GeMg2O4 (space group #164), (02-21) surface plane | r2SCAN (remark: may be polar) | surface energy 1.6 J/m²
lanthanum thorium nitride LaTh3N4 (space group #65), (201) surface plane | r2SCAN | work function 2.1 eV
silver gallium telluride AgGaTe2 (space group #122) | r²SCANh | static permittivity 11 [experiment: static permittivity = 14.5 (along c, 300 K)]
strontium lanthanum oxide Sr2La2O5 (space group #64), (001) surface plane | r2SCAN | surface energy 1.0 J/m²
lithium dysprosium phosphide Li3DyP2 (space group #164) | a fit to the RPA's screening (on r²SCAN's bands) | inverse range of the screening 1.22 Å⁻¹
dysprosium ruthenium silicide DyRu2Si2 (space group #139), (001) surface plane | r2SCAN | work function 2.5 eV
β-NaFeO2-type GaLiS2 | r2SCAN | lattice thermal conductivity in its best direction at 300 K by the Boltzmann equation in r2SCAN 13.49 W/(m K)
Nb3Se4 (space group P63/m), (21-30) surface | r2SCAN | surface energy 0.8 J/m²